We ran DFT-r2SCAN on tetragonal Ti3MnO6 [I4_1/amd] and found that its density ρ is 4.23 g/cm^3, its formation energy with respect to competing phases is 49 meV/atom, its cohesive energy per atom is 6.39 eV per atom and its N(EF) is 0.10 per eV per atom. When monoclinic VKN2 [C2/c] is calculated with DFT-r2SCAN, the density ρ is 2.88 g/cm^3, the formation energy with respect to competing phases is 19 meV/atom and the cohesive energy per atom is 4.70 eV per atom.